H-transfer step from adsorbed HCOOH to the W(110) surface, HCOOH* → HCOO* + H* by rev-vdW-DF2 (remark: not checked against measurements) → energy of reaction with all species adsorbed separately -1.09 eV
gas-phase ligand-exchange reaction MoO₂Cl₂ + Al(CH₃)₃ → MoO₂(CH₃)Cl + Al(CH₃)₂Cl by transition-state theory with Eckart tunneling on PW6B95-D3(BJ)//ωB97X-D3(BJ) (remark: not checked against measurements; overstated, as the saddle lies below the reactants) → log₁₀ of the rate coefficient in cm³ molecule⁻¹ s⁻¹ at 100 °C in the high-pressure limit -10.1, log₁₀ of the rate coefficient in cm³ molecule⁻¹ s⁻¹ at 200 °C in the high-pressure limit -11.1, log₁₀ of the rate coefficient in cm³ molecule⁻¹ s⁻¹ at 300 °C in the high-pressure limit -11.7, log₁₀ of the rate coefficient in cm³ molecule⁻¹ s⁻¹ at 400 °C in the high-pressure limit -12.2
gaseous LuBr, name: lutetium monobromide by ωB97X-D3(BJ) → R_Lu–Br 2.515 Å
NH₂ on the (110) surface of molybdenum precovered with 1.8 CH₂CHCH₂ species per nm², periodic surface cell of 1.12 square nanometres by rev-vdW-DF2 → sum of net atomic Bader charges over the adsorbate -0.53 e, adsorbate-induced work function change -0.25 eV, highest-frequency harmonic mode of the adsorbate 3390 1/cm
zirconia [P4₂/nmc], point defect P_O by hybrid DFT (HSE06) (remark: an unsure finite-size correction; the host's gap may be too narrow; not checked against measurements) → trap level Et − Ev (+1/+7) 3.74 eV, trap depth Ec − Et (+1/+7) 2.00 eV
vacancy-compensated Sc-doped HfO₂ (monoclinic, P21/c) with 6.25% Sc on cation sites and 1.56% vacancies on O sites, Hf₃₀Sc₂O₆₃ SQS supercell, one configuration, matched to the polar phase's (001) plane at -1% biaxial strain, own lowest-energy orientation by DFT (r2SCAN) (remark: not checked against measurements) → εr^S (static, mean) 17.0, out-of-plane static dielectric constant (constant strain, long axis parallel to the film normal, twofold axis perpendicular to it) 14.8, one third of the trace of the optical dielectric tensor 4.54, smallest eigenvalue of the static εr tensor at zero strain change 14.4, ε2^S (static, ε1^S ≤ ε2^S ≤ ε3^S, principal values) 18.1, largest principal static εr at constant strain 18.5
amorphous In-Zn-O with In:Zn = 1:2, Zn atom (bonded to 4 O; 2.51 Å from the defect) at interstitial H (charge +1; as a hydroxyl; nearest metals Zn at 2.5 Å, Zn at 2.6 Å, In at 2.6 Å, In at 2.6 Å and Zn at 2.8 Å) by HSE06 on r2SCAN geometries (remark: such values missed their lab check; a learned potential made the glass) → zinc-67 quadrupolar coupling C_Q 29.1 MHz
Hf₀.₅Zr₀.₅O₂ in the tetragonal P42/nmc structure with Ga replacing 12.5% of the cations, charge-balanced by vacancies on 3.12% of the O sites, Hf₁₄Zr₁₄Ga₄O₆₂ SQS supercell, one configuration, matched to the polar phase's (111) plane at 0% biaxial strain, own lowest-energy orientation by DFT (PBEsol) (remark: not checked against measurements; the tetragonal cell is distorted, and is tetragonal only on average) → shortest axis of the pseudocubic unit cell 5.039 Å, middle pseudocubic lattice parameter 5.068 Å, largest of the three pseudocubic cell lengths 5.175 Å
zirconium disilicide [Cmcm], copper displaced off-center from the zirconium lattice site by RPBE (remark: not checked against measurements) → relative formation energy of Cu (most stable site = 0) under extreme Zr-rich conditions, at which a native defect forms at no energy cost 3.81 eV, relative formation energy of Cu (most stable site = 0) under extreme Si-rich conditions, at which a native defect forms at no energy cost 0.00 eV, formation energy above that of the most favorable Cu site, for chemical potentials at the middle of their allowed range 1.59 eV
Pd2Si [P-62m], N trapped at a vacancy of Si, the lowest of the inequivalent Si sites, N next to 1 Si and 3 Pd, host Si displaced off the lattice sites by DFT (r2SCAN) (remark: rough, from a coarse k-mesh) → defect relaxation volume 4.4 Å³
Cl on the Mo site at the coincidence interface between tetragonal MoSi₂(110) and Ta-terminated TaN(0001) in the WC structure, preferred site, area per solute 0.71 nm², surface cell ratio 4:9, relative rotation 0.1°, residual TaN strain 2.8% / 2.5% by DFT (r2SCAN) (remark: an idealized interface, with no sites tried inside the TaN) → distance from the Cl solute to the nearest Si atom 2.44 Å, distance from the Cl solute to the nearest Mo atom 2.65 Å, distance from the Cl solute to the nearest Ta atom 2.67 Å, q_Bader of the Cl solute -0.82 e, V_Voronoi of the Cl solute 16.9 Å³
wurtzite GaN [P63mc], Mo on Ga's site, in its lowest form at each charge by DFT (r2SCAN) (remark: not checked against measurements) → relaxation volume of the defect with charge +1, electron chemical potential at the VBM 5.1 Å³, ΔV_rel (q = +1, EF = EC) 10.8 Å³, rate of change of the formation energy with equibiaxial tensile strain in (001), charge +1, Fermi level at the top of the valence band -154 meV/%, formation energy change per unit tensile strain under [100] uniaxial stress, q = +1, EF at the valence band maximum -52 meV/%
a-InGaZnO₄ (cooling rate 270 K/ps), O atom (bonded to 1 In, 1 Ga and 1 Zn; to 1 In, 1 Ga and 2 Zn without the defect; 3.36 Å from the defect) at interstitial H (charge -1; as a hydroxyl; nearest metals Ga at 2.5 Å, Zn at 2.6 Å, Zn at 2.7 Å, In at 2.7 Å and Zn at 2.8 Å) by DFT (r2SCAN) (remark: such values missed their lab check; a learned potential made the glass; it may ionize in a larger cell; metals trap two of the electrons, and in HSE06 such forms are almost never as stable as charge +1; includes a lasting rearrangement of the glass) → oxygen-17 quadrupolar coupling C_Q 4.04 MHz, η (EFG) 0.42
gaseous ScCl2(SMe), name: dichloro(methanethiolato)scandium by ωB97M-V without VV10//ωB97X-D3(BJ) → μ 1.92 D
amorphous Al2O3 between W(110) electrodes, O atom (bonded to 1 Al at 1.82 Å and 3 W at 2.19 to 2.28 Å; 1.5 Å outside the electrode's outer plane) in a stack by DFT (r2SCAN) (remark: one small model of the interface; the stack has a lower, rebuilt form) → O Bader charge (ground state) -1.45 e
wurtzite AlN [P63mc], vacancy of Al, charge -1, spin 1, about Cs symmetry, nucleus: Al with 4 N at 1.86 to 1.90 Å, 1.89 Å from the atom with the most spin by r2SCAN on HSE06 geometries → quadrupole coupling constant CQ(²⁷Al) -4.37 MHz, N↑ − N↓ in the atom's Voronoi cell 0.001 electrons
non-crystalline HfO₂ with 6.7 surface OH groups per square nanometer, reaction O-[C3H9Si]* + HfCp2Cl2 → O-Hf(C5H5)2Cl* + [C3H9Si]Cl (HfCp2Cl2 = dichlorobis(cyclopentadienyl)hafnium) at a full inhibitor layer of (dimethylamino)trimethylsilane (bound by SiMe3(NMe2) + H* → SiC3H9* + C2H7N; 2.5 per nm²), cell footprint 1.19 nm², gas pressure set to 10 Pa by transition-state theory on HSE06-D3(BJ)//r2SCAN+rVV10 (remark: not checked against measurements; a higher saddle may lie on the way; an unconfirmed saddle; one patch of a glass that a learned potential made; with estimated vibrations) → log₁₀ of the net reaction rate per surface site (s⁻¹) at 150 °C, side reactions ignored -31.1, log₁₀ of the net reaction rate per surface site (s⁻¹) at 250 °C, side reactions ignored -25.2, log₁₀ of the net reaction rate per surface site (s⁻¹) at 350 °C, side reactions ignored -21.2
NH₂⁺ + NH₂ + 2e⁻ channel in electron ionization of gaseous N₂H₄, parent molecule: hydrazine by r2SCAN-D4//ωB97X-D3(BJ) → thermodynamic threshold energy at 0 K 13.52 eV
4H-silicon carbide, point defect Pt_Si, 4H, hex. Si site, net charge +2, 1E+20 defects/cc, excl. free-carrier scattering by r2SCAN + T-matrix and Boltzmann transport (remark: this method missed its lab check on dopants that give free carriers; the defect's scattering is probably a little low) → in-plane (⊥ c) lattice thermal conductivity at 300 K 141 W/m-K, κph(300 K) along c 124 W/m-K
aniline adsorbed on bare bixbyite In2O3(111), coverage 0.56 per nm², intact by r2SCAN+rVV10 → adsorption energy, defined as E(adsorbate/surface) − E(surface) − E(free adsorbate) -1.79 eV
the aqueous cleavage of the Ge-H bond of GeH(SiH3)(OH)-H (a cluster model of SiGe) by F⁻, 3 further explicit waters, etchant at 1 mol/L, associative path by DLPNO-CCSD(T)/CBS//B3LYP-D4 plus ωB97M-V/SMD solvation (remark: this method missed its lab check) → free energy of the pre-reaction complex with respect to the isolated reactants at 25 °C 29.5 kJ mol⁻¹, free energy of intermediate 1 (adduct) at 25 °C with respect to the separated reactants 55.2 kJ mol⁻¹, relative Gibbs energy ΔG of INT2 (bond cleaved, incoming group bound to the central atom, 25 °C, separated reactants as zero) 153.4 kJ mol⁻¹, G_rel of the 3rd TS (H transfer, T = 25 °C, zero at separated reactants) 151.0 kJ mol⁻¹, Gibbs free energy change from the separated reactants to the product complex at 25 °C 41.1 kJ mol⁻¹
the reaction Co(CO)(NO)* → Co(NO)* + CO* on Al/Co-terminated CoAl(110) by rev-vdW-DF2 → transition-state Co–O bond length for the bond being broken 3.06 Å, TS imaginary mode frequency with a frozen slab (absolute value) 155 1/cm, q_Bader(ads) at the TS -0.86 e, change in forward activation energy on including zero-point energy -0.02 eV
reaction Ru(PhEt)* → Ru* + PhEt* on Ru(10-11), PhEt: ethylbenzene by r2SCAN+rVV10//rev-vdW-DF2 (remark: this method puts whole depositions too far uphill) → energy of reaction with all species adsorbed separately -0.48 eV
gas-phase reaction Y(hfac)3 → Y(hfac)2 + hfac, hfac: hexafluoroacetylacetonato by a collision-limit estimate on ωB97M-V//PBE0-D3(BJ) (remark: not checked against measurements) → log10 of the upper limit to the high-pressure-limit rate constant (s⁻¹) at 200 °C -33.3, log10 of the upper limit to the high-pressure-limit rate constant (s⁻¹) at 300 °C -23.7, log10 of the upper limit to the high-pressure-limit rate constant (s⁻¹) at 400 °C -17.0